TiGeO4 in I4_1/amd; PET-OMat-S+D3(BJ) (machine-learned potential); cell volume per atom 11 Å³ per atom
Ti6CuP2 in P-62m; r2SCAN meta-GGA; cell volume per atom 15 Å³ per atom
C2H4N2Se2 in P2_1/c, at 1 GPa; HSE06+D3; cell volume per atom 13 Å³ per atom
ReMoSe4 in Cmmm; DFT (PBEsol); cell volume per atom 21 Å³ per atom
MgIn2HfO6 in R-3; DFT (PBEsol); cell volume per atom 12 Å³ per atom
Nb5Cd in Cmmm; r2SCAN+SOC; cell volume per atom 18 Å³ per atom
K2ZrTaN6 in P4/mmm, P4/mmm order with 67% unlike pairs; r2SCAN meta-GGA; cell volume per atom 15 Å³ per atom
SnV2S5Te in P3m1, +0.5% biaxial strain in the (0001) plane; r2SCAN+D3(BJ); cell volume per atom 20 Å³ per atom